Simulation summary

- clean (0001) facet of Ru, reaction C4H7O2* + H2O → nPrCOOH + OH* at a full inhibitor layer of butanoic acid (bound by nPrCOOH → C4H7O2* + ½ H2; 6.3 per nm²), 1.57 nm² of surface per supercell: RPBE//r2SCAN+rVV10 (remark: r2SCAN+rVV10 missed its lab check on layers' densities and losses; includes a rearrangement of the surface; the saddle may be that of another motion) activation barrier (from the adsorbed state) 1.32 eV
- amorphous MoO3 with 4.1 OH per nm² (a model of molybdenum's native oxide), carrying the product of Ru(dmbd)(CO)3 → Ru(dmbd)(CO)2* + CO, reaction Ru(dmbd)(CO)2* + H2 → RuH(dmbd)(CO)2* + H* (with that H on an atom that held the fragment), 1.46 nm² cell, gas at 10 Pa: transition-state theory on HSE06-D3(BJ)//r2SCAN+rVV10 (remark: not checked against measurements; a structure isn't fully relaxed; from a constrained structure, not a true saddle; its electronic state is in doubt; one patch of a glass that a learned potential made; the adsorbed and transition states count from slightly different forms of the surface; the precursor's own reaction is doubtful; the product can fall back, so it assumes a further step that takes 1 s; the reference surface relaxed to a lower form; with estimated vibrations) log10 of the net rate per site in s⁻¹, ignoring competing reactions (150 °C) -4.6, log10 of the net rate per site in s⁻¹, ignoring competing reactions (250 °C) -3.2, log10 of the net rate per site in s⁻¹, ignoring competing reactions (350 °C) -3.6, log10 of the net rate per site in s⁻¹, ignoring competing reactions (450 °C) -4.6
- bare Cu(111) versus hydroxylated monoclinic HfO2(-111), with 2.3 terminal OH and 2.3 bridging OH per nm², initial uptake of (cyclopentadienyl)tris(dimethylamido)hafnium with no inhibitor, precursor at 10 Pa: transition-state theory on rev-vdW-DF2//r2SCAN+rVV10 (no better than guessing on published processes) (remark: this method missed its lab check on sticking probabilities; first steps on ideal surfaces, not a film's selectivity; this approach missed its lab check on selectivity; uptake on Cu(111) may be too high) log10 of the uptake rate on Cu(111) over that on crystalline HfO2 (150 °C) -1.6, log10 of the uptake rate on Cu(111) over that on crystalline HfO2 (250 °C) -2.4, log10 of the uptake rate on Cu(111) over that on crystalline HfO2 (350 °C) -2.1
- a-SiO2 slab with 4.1 surface OH per nm², hydridodimethylaluminium adsorbed, A = 1.45 nm², P = 10 Pa: transition-state theory on optB88-vdW//r2SCAN+rVV10 (remark: not checked against measurements; one patch of a glass that a learned potential made; the slab has a lower form) log10 of the equilibrium fractional coverage by the intact molecule, ignoring reactions (250 °C) -2.1
- a-HfO2 slab with 6.7 surface OH per nm², reaction Hf(OiPr)4 → Hf(OiPr)3* + OiPr* (Hf(OiPr)4 = tetraisopropoxohafnium), 2.39 nm² of surface per supercell: ωB97M-V//r2SCAN+rVV10 (remark: r2SCAN+rVV10 missed its lab check on barriers; one patch of a glass that a learned potential made; other bonds change too; the saddle may be that of another motion) activation barrier (from the adsorbed state) 1.57 eV, transition-state energy (relative to the separated reactants) -2.03 eV
- clean TiN(100), H2 adsorbed on a full inhibitor layer of HCOOH (bound by HCOOH → CHO2* + ½ H2; 5.6 per nm²), 1.78 nm² of surface per supercell: transition-state theory on r2SCAN+rVV10 (remark: this method missed its lab check on layers' densities and losses) log10 of the prefactor of molecular desorption in s⁻¹ (250 °C) 12.7, log10 of the rate constant of molecular desorption in s⁻¹ (150 °C) 12.9, log10 of the rate constant of molecular desorption in s⁻¹ (250 °C) 12.9, log10 of the rate constant of molecular desorption in s⁻¹ (350 °C) 12.8, log10 of the rate constant of molecular desorption in s⁻¹ (450 °C) 12.8
- clean, unfunctionalized surface of amorphous Al2O3, reaction [C6H6N]* + HfCl4 → Cl* + [C6H6N]HfCl3 at a full inhibitor layer of aniline (bound by aniline → C6H6N* + H*; 2.7 per nm²), A = 1.11 nm², P = 10 Pa: transition-state theory on optB88-vdW//r2SCAN+rVV10 (remark: not checked against measurements; from a constrained structure, not a true saddle; one patch of a glass that a learned potential made; the products lie above the transition state; with estimated vibrations) log10 of the net rate per site in s⁻¹, ignoring competing reactions (150 °C) -0.3, log10 of the net rate per site in s⁻¹, ignoring competing reactions (250 °C) 1.6, log10 of the net rate per site in s⁻¹, ignoring competing reactions (350 °C) 2.2
- bare Mo(110), reaction C3H10NSi* → CH3* + C2H7NSi* at a full inhibitor layer of hexamethyldisilazane (bound by SiMe3(NHSiMe3) → SiC3H10N* + SiC3H9*; 1.3 per nm²), 1.54 nm² cell: rev-vdW-DF2//r2SCAN+rVV10 (remark: r2SCAN+rVV10 missed its lab check on layers' densities and losses; the products may lie far above their lowest places) reaction energy (to the adsorbed products) -0.47 eV
- clean (111) facet of Cu, bis(ethylcyclopentadienyl)ruthenium adsorbed on a full inhibitor layer of 1,2-ethanedithiol (bound by ethanedithiol → C2H5S2* + ½ H2; 6.1 per nm²), 1.48 nm² of surface per supercell: rev-vdW-DF2//r2SCAN+rVV10 (remark: not checked against measurements) molecular adsorption energy (negative if bound) -0.65 eV
- amorphous Ta2O5 with 4.7 OH per nm², carrying the product of O-H* + Ru(cymene)(chd) → O-Ru(cymene)(chd·H)*, reaction Ru(cymene)(chd·H)* + H2 → Ru(chd·H)(H2)* + cymene (with the co-reactant's H-H bond parted), 1.27 nm² cell, gas at 10 Pa: transition-state theory on optB88-vdW//r2SCAN+rVV10 (remark: not checked against measurements; a lower path may exist; an approximate top, which may be no true saddle; an unconfirmed saddle; one patch of a glass that a learned potential made; the slab has a lower form; with estimated vibrations) log10 of the net rate per site in s⁻¹, ignoring competing reactions (150 °C) -8.6, log10 of the net rate per site in s⁻¹, ignoring competing reactions (250 °C) -6.3, log10 of the net rate per site in s⁻¹, ignoring competing reactions (350 °C) -4.7, log10 of the net rate per site in s⁻¹, ignoring competing reactions (450 °C) -3.6
- β-Si3N4(0001) slab with surface densities of 6.0 nm⁻² for Cl and 6.0 nm⁻² for NH, bis(cyclopentadienyl)ruthenium adsorbed, 1.50 nm² of surface per supercell: transition-state theory on r2SCAN+rVV10 (remark: not checked against measurements) Arrhenius activation energy of molecular desorption (250 °C) 0.33 eV, log10 of the prefactor of molecular desorption in s⁻¹ (250 °C) 16.2, log10 of the rate constant of molecular desorption in s⁻¹ (150 °C) 12.2, log10 of the rate constant of molecular desorption in s⁻¹ (250 °C) 13.0
- clean (110) facet of W, reaction WF6 → WF5* + F* at a full inhibitor layer of acetic acid (bound by AcOH → C2H3O2* + ½ H2; 7.4 per nm²), less one molecule per cell,, A = 1.48 nm², P = 10 Pa: transition-state theory on optB88-vdW//r2SCAN+rVV10 (remark: not checked against measurements; from a constrained structure, not a true saddle; the adsorbed precursor is ionized, so this holds only at about one per cell; the inhibitors move aside, over an unknown barrier; with estimated vibrations) Arrhenius activation energy of the reaction from the adsorbed state (400 °C) 2.31 eV, log10 of the rate constant of the reaction from the adsorbed state in s⁻¹ (400 °C) -6.3, log10 of the forward rate per site in s⁻¹, ignoring the reverse reaction (400 °C) -10.2
- bare TiC(100) against amorphous SiO2 terminated by 4.1 OH per nm², initial uptake of (cyclopentadienyl)tris(dimethylamido)hafnium with no inhibitor, at 10 Pa precursor: transition-state theory on optB88-vdW//r2SCAN+rVV10 (no better than guessing on published processes) (remark: r2SCAN+rVV10 missed its lab check on sticking probabilities; first steps on ideal surfaces, not a film's selectivity; one patch of a glass that a learned potential made; the limits are for a further step that takes 1 s or no time; the slab has a lower form; this approach missed its lab check on selectivity; uptake on TiC(100) is rough) lower limit of log10 of the uptake rate on TiC(100) over that on SiO2 (150 °C) -3.8, lower limit of log10 of the uptake rate on TiC(100) over that on SiO2 (250 °C) -7.6, lower limit of log10 of the uptake rate on TiC(100) over that on SiO2 (350 °C) -10.2, upper limit of log10 of the uptake rate on TiC(100) over that on SiO2 (150 °C) 0.0, upper limit of log10 of the uptake rate on TiC(100) over that on SiO2 (250 °C) -0.7, upper limit of log10 of the uptake rate on TiC(100) over that on SiO2 (350 °C) -2.1
- hydroxylated m-ZrO2(-111) surface (4.5 bridging OH/nm²), reaction Ru(acac)2(CO)2 → Ru(acac)(CO)2* + acac* (Ru(acac)2(CO)2 = bis(acetylacetonato)dicarbonylruthenium), 1.33 nm² of surface per supercell: r2SCAN+rVV10 (remark: this method missed its lab check on barriers; a higher saddle may lie on the way) transition-state energy (relative to the separated reactants) -0.68 eV
- rutile SnO2(110) terminated by 4.7 terminal and 4.7 bridging OH groups per nm², reaction Mo(CO)6 → Mo(CO)5* + CO, A = 1.29 nm², P = 10 Pa: transition-state theory on r2SCAN+rVV10 (remark: this method missed its lab check on sticking probabilities; sensitive to the slab's thickness) Arrhenius activation energy of the reaction from the adsorbed state (250 °C) 1.23 eV, log10 of the prefactor of the reaction from the adsorbed state in s⁻¹ (250 °C) 13.1, log10 of the rate constant of the reaction from the adsorbed state in s⁻¹ (250 °C) 1.3, log10 of the reverse rate constant in s⁻¹ (250 °C) 9.3, log10 of the reaction probability per collision (250 °C) -12.1
- unpassivated (111)-oriented CoSi2 with a terminal Si-Co-Si trilayer, reaction Ru(tmm)(CO)3 → Ru(tmm)(CO)2* + CO* (Ru(tmm)(CO)3 = tricarbonyl(trimethylenemethane)ruthenium) at a full inhibitor layer of (dimethylamino)trimethylsilane (bound by SiMe3(NMe2) → SiC5H14N* + H*; 2.7 per nm²), 1.10 nm² of surface per supercell: rev-vdW-DF2//r2SCAN+rVV10 (remark: not checked against measurements; a spectator ligand has slipped on or left its metal) reaction energy (from the separated reactants to the adsorbed products) 1.84 eV